Computed values

When the reaction Cu(acac)2(g) + 3/2 O2(g) → Cu(s) + 2 CH3C(O)CHO(g) + 2 CH2CO(g) + H2O(g) (acac: acetylacetonate) is calculated with r2SCAN+rVV10//rev-vdW-DF2 (remark: this method missed its lab check, putting depositions too far uphill), the ΔE_elec of reaction is -0.74 eV, the free energy of reaction, ΔGr, at 200 °C and a partial pressure of 1 bar for each gas is -3.27 eV, the free energy of reaction, ΔGr, at 300 °C and a partial pressure of 1 bar for each gas is -3.73 eV and the free energy of reaction, ΔGr, at 400 °C and a partial pressure of 1 bar for each gas is -4.19 eV.
We ran DD-PBE0 on HSE06 geometries on a Sc–Y defect pair (Sc_Zr–Y_Zr) in monoclinic ZrO2 (space group P2_1/c, no. 14) (charge -1, spin 1/2, about C1 symmetry, nucleus: Zr with 7 O at 2.06 to 2.19 Å, 2.18 Å from the atom with the most spin) (remark: this charge is never the stable one; the isotropic part is numerically unsure by about 3 MHz; the isotropic part lacks core polarization) and found that its isotropic hyperfine parameter a for zirconium-91 is 10.0 MHz.
We ran PBEsol on r2SCAN geometries on Ga replacing Ir (Ga_Ir) in IrO2 (space group P4_2/mnm, no. 136) (remark: not checked against measurements) and found that its solution energy of Ga relative to bulk Ga and bulk Ir is -2.65 eV.
We ran r2SCAN molecular dynamics on the recoil ejection of Ru from the surface of O-modified Ru(0001) (7.9 O nm⁻² added to the bare surface) (out-of-plane outward kick to Ru, recoil energy 11.2 eV, surface bonds 9 Ru-Ru and 2 Ru-O, 1.16 Å below the highest atom, 0.76 nm² cell, T 0 K, one MD run) and found that its attractive force drawing Ru back to the surface after 118.82 fs is 1.89 eV/Å, its attractive force drawing Ru back to the surface after 154.82 fs is 0.58 eV/Å and its attractive force drawing Ru back to the surface after 208.81 fs is 0.19 eV/Å.